First-principles data

* Cs3Dy3ZrS8 in R-3m: r²SCAN+rVV10 shifted to the HSE06 gap refractive index at long wavelengths 2.22, electronic permittivity 4.92, refractive index at 589 nm 2.35, birefringence at long wavelengths 0.112, birefringence at 589 nm 0.154, onset of direct absorption at 1 per μm 3.01 eV
* (SCl3)(AsF6) in P2_12_12_1: r²SCAN+rVV10 shifted to the HSE06 gap refractive index at long wavelengths 1.67, electronic permittivity 2.77, refractive index at 589 nm 1.69, birefringence at long wavelengths 0.110, birefringence at 589 nm 0.122, Abbe number 34
* C15H7BBr4F2N2 in C2/c: r²SCAN+rVV10 shifted to the HSE06 gap refractive index at long wavelengths 2.02, electronic permittivity 4.08, refractive index at 589 nm 2.59, birefringence at long wavelengths 0.684, birefringence at 589 nm 1.823, onset of direct absorption at 1 per μm 2.22 eV
* ZnHPO4·H2O in P-1: r²SCAN+rVV10 shifted to the HSE06 gap refractive index at long wavelengths 1.60, electronic permittivity 2.55, refractive index at 589 nm 1.61, birefringence at long wavelengths 0.012, birefringence at 589 nm 0.012, Abbe number 81